crystal & space group & case & functional & result \\
\hline
Cu$_2$Al$_3$ & #164 & - & optB88-vdW & density of states within about 0.4 eV of the Fermi level 0.276 states/eV per atom \\
Nb4Pt & Fmmm & - & DFT-r2SCAN & density of states within about 0.4 eV of the Fermi level 0.971 states/eV per atom \\
HfZr$_3$Sn$_2$N$_2$ & #156 & sodium atom occupying a zirconium lattice site (site 1 of 3), 1 in 12 & HSE12s & density of states within about 0.4 eV of the Fermi level 0.379 states/eV per atom \\
Ni$_5$Pt$_3$Si$_4$ & #121 & - & DFT-PBEsol & density of states within about 0.4 eV of the Fermi level 0.428 states/eV per atom; shear modulus (Hill average) 49.35 GPa; Young's modulus (Hill average) 136.9 GPa; highest zone-centre vibration of the computed cell 426.9 cm⁻¹; energy of mixing from Pt2Si and Ni2Si in the I4/mmm structure -22.85 meV/atom; Poisson's ratio (Hill average) 0.387 \\
MgNiSi$_3$ & #107 & neutral silicon vacancy (5-fold site), 25-atom cell & DFT-HSE06 & density of states within about 0.4 eV of the Fermi level 0.300 states/eV per atom \\
Ti$_5$InBi$_2$ & #15 & neutral bismuth vacancy, 32-atom cell & r2SCAN+SOC & density of states within about 0.4 eV of the Fermi level 0.981 states/eV per atom \\
C54 titanium disilicide & #70 & lithium atom occupying a titanium lattice site, 8.33% Li & DFT-HSE06 & density of states within about 0.4 eV of the Fermi level 0.295 states/eV per atom \\
Si$_2$C (disilicon carbide) & #8 & - & GFN1-xTB (tight binding) & density of states within about 0.4 eV of the Fermi level 0.169 states/eV per atom \\